We ran r2SCAN with HSE06 band edges on In on Cd's site in CdZnO2 (Pna21) (remark: Its formation energy is below zero at every Fermi level, so either the crystal takes up this defect in bulk, or a competing phase that would limit it isn't listed) and found that its (0/+) level relative to the valence band maximum is 1.58 eV and its (0/+) level's depth below the conduction band minimum is 0.02 eV.
When the point defect V(Ag) in monoclinic AgInW2O8 (silver indium tungstate) (P2/c) is calculated with r2SCAN with HSE06 band edges (remark: further charges may be stable), the zero-phonon line (ZPL) for electron capture at q = 0 is 2.78 eV, the relaxation energy for electron capture in charge state 0 is 0.54 eV, the average phonon energy ⟨ħω⟩ for electron trapping at a defect of charge 0 is 65 meV, the Huang–Rhys factor (lower bound) for electron capture in the 0 charge state is 8.2, the classical barrier for nonradiative electron capture in the 0 charge state is 2.34 eV and the emission peak energy for radiative electron capture in charge state 0 is 2.24 eV.
We ran r2SCAN+U+rVV10 on the hexagonal K3Mo2Br9(10-11) surface (P63/m) (outermost layer Br, subsurface K, from the bulk band edges) and found that its ionization potential is 6.33 eV.
When a Li(i)-Sn(Hf) pair in m-hafnium oxide is calculated with r²SCAN, the (-/+) level relative to the valence band maximum is 3.56 eV.